DFT results

CsCdAsSe3 [P21/c], N on Se's site, site 4e at 0.34 0.65 0.63, in the growth that favours it most / r²SCAN+rVV10 with HSE06 band edges / formation energy with Fermi level in mid gap 2.85 eV
post-titanite CaGe2O5, Ca-site vacancy / r²SCAN with HSE06 band edges (remark: further charges may be stable) / unpaired electrons (charge +3) 1 / unpaired electrons (charge +2) 0.00 / unpaired electrons (charge -1) 1 / unpaired electrons (charge -2) 0.00
fct FePt, dilute Co solute / DFT-r2SCAN (remark: it replaces Fe) / heat of solution at saturation -0.01 eV / change of volume -0.5 Å³ per solute atom / solute moment 2.2 μB
orthorhombic Y2TiO5, Mg at the Y position, Wyckoff site 4c, atomic coordinates 0.12, 0.25, 0.22 / r²SCAN with HSE06 band edges / transition level above valence band (0/-1) 1.25 eV / transition level below conduction band (0/-1) 3.94 eV
GeSiO4 [P3121], F on O's site, site 6c at 0.13 0.72 0.79 / r²SCAN with HSE06 band edges / zero phonon line (hole capture at charge 0) 4.27 eV / relaxation energy (hole capture at charge 0) 2.20 eV / mean phonon energy (hole capture at charge 0) 58 meV / lower bound on the Huang Rhys factor (hole capture at charge 0) 37.9 / classical barrier to nonradiative capture (hole capture at charge 0) 0.49 eV / emission peak if radiative (hole capture at charge 0) 2.07 eV
wolframite-type ScTaO4 [P2/c], O vacancy, site 4g at 0.28 0.39 0.06 / DFT-HSE06 (remark: further charges may be stable) / transition level above valence band (+2/+1) 3.80 eV / transition level below conduction band (+2/+1) 2.02 eV / transition level above valence band (+1/0) 4.04 eV / transition level below conduction band (+1/0) 1.78 eV / transition level above valence band (0/-1) 5.23 eV / transition level below conduction band (0/-1) 0.59 eV
orthorhombic La2(SeO3)3 [Pnma], self-trapped electron / DFT-r2SCAN / trapping energy 1.40 eV / level below conduction band 3.63 eV / distortion energy 2.23 eV / hopping barrier 0.91 eV
PtSnO4 [I41md], (110) surface, ending in 2 O over PtSn, from the bulk band edges / DFT-HSE06 / electron affinity 5.43 eV